DFT results

compound  symmetry  system  functional  remark  result
Co2As  I4/mmm  -  LDA  doubtful  density of states within about 0.4 eV of the Fermi level 0.840 states/eV per atom
orthorhombic Cs2TiI3Cl3  Fmm2, orthorhombic  -  PBEsol  -  energy of formation -1.63 eV per atom
orthorhombic TaNb2MoS8  Pmm2, orthorhombic  at 1.5 GPa  LDA+SOC  -  density of states within about 0.4 eV of the Fermi level 0.580 states/eV per atom
orthorhombic Li6TaBiO8  Fmm2, orthorhombic  -1% uniaxial strain along [010]  HSE06  -  mean electron mass 1.06 electron masses
trigonal Nb4Ta3Mo2  P-3m1, trigonal  -  MACE-MPA-0 (machine-learned potential)  -  volume 17.6 Å³ per atom
monoclinic Sn  C2/m, monoclinic  -  BEEF-vdW  -  density of states within about 0.2 eV of the Fermi level 0.070 states/eV per atom
cubic Y3PbC  Pm-3m, cubic  +1.6% biaxial strain in the (110) plane  TM  -  density of states within about 0.2 eV of the Fermi level 0.485 states/eV per atom; energy relative to the unstrained cell 6.659 meV/atom; mean in-plane stress, positive in tension 2.851 GPa
trigonal BaTiV2O8  P-3m1, trigonal  -  r2SCAN  -  elastic constant C33 101.1 GPa; elastic constant C44 33.11 GPa; Poisson's ratio (Hill average) 0.303; longitudinal speed of sound in a polycrystal 5.852 km/s; transverse speed of sound in a polycrystal 3.111 km/s; elastic Debye temperature 414.1 K
tetragonal Rb2CaMgBi2  P-4m2, tetragonal  -  r2SCAN  -  shear modulus (Hill average) 10.99 GPa; Young's modulus (Hill average) 27.71 GPa; elastic constant C11 41.01 GPa; elastic constant C12 8.38 GPa; elastic constant C13 11.60 GPa
monoclinic Ta2WMo6  C2/m, monoclinic  +1% uniaxial strain along [001]  MACE-MPA-0 (machine-learned potential)  -  volume 16.3 Å³ per atom
TaNi3Si5  Imm2  -  LDA  -  calculated band gap 0.00 eV
orthorhombic La3Se2S  Immm, orthorhombic  -  MACE-MPA-0 (machine-learned potential)  -  energy of formation -2.06 eV per atom
tetragonal Zn5SeTe4  I-4m2, tetragonal  -  SevenNet-l3i5 (machine-learned potential)  -  lowest optical phonon at the zone centre (negative if imaginary) 42.00 cm⁻¹
tetragonal Cs2AgBr7  I4/mmm, tetragonal  on the lattice of Rb2AgBr7  r2SCAN  doubtful  hole mass (harmonic mean over directions) 0.398 m_e
monoclinic Be2Si2P3As  C2, monoclinic  -  SCAN+rVV10  -  energy of formation -0.42 eV per atom
tetragonal LaCe2SnO  P4/mmm, tetragonal  -  r2SCAN  doubtful  lowest optical phonon at the zone centre (negative if imaginary) 94.39 cm⁻¹
TiMnRh2  P4/mmm  on the lattice of TiMnCo2  PBEsol  -  net moment 1.02 μB per atom
rhombohedral Sn5Ge2Si3  R3m, rhombohedral  -  rSCAN  doubtful: it includes the strain energy of another functional's geometry  energy of formation 0.12 eV per atom
orthorhombic Hg4LaZn  Pmma, orthorhombic  -  PBEsol  -  density of states within about 0.4 eV of the Fermi level 0.419 states/eV per atom
orthorhombic Ga5Al2N7  Imm2, orthorhombic  Imm2 order with 43% unlike pairs  GFN1-xTB (tight binding)  -  volume 12.8 Å³ per atom
tetragonal TaW6Mo  P4/mmm, tetragonal  -  HSE06  -  volume 16.0 Å³ per atom
orthorhombic In2Al3As3Sb2  Imm2, orthorhombic  -  PET-OMat-S (machine-learned potential)  without LO-TO splitting  top optical phonon 338 cm⁻¹
octafluoronaphthalene (C10F8)  -  at 1.5 GPa  rVV10  doubtful  hole mass (harmonic mean over directions) 4.488 m_e
LiAgCrO4  I-4  +1.2% uniaxial strain along [001]  GW (G₀W₀@HSE06)  -  calculated smallest direct gap 4.697 eV; median energy of the optical transitions 8.408 eV